According to PBE, the (10-10) surface of PdAuSn2 [P-3m1] (11.0 Å film) has a γ_surf of 0.69 J/m^2.
At the PBEsol level, ordered In0.6Ga0.2Al0.2P(010) surface [Imm2] (8.1 Å thick film) shows a γ_surf of 0.76 J/m^2.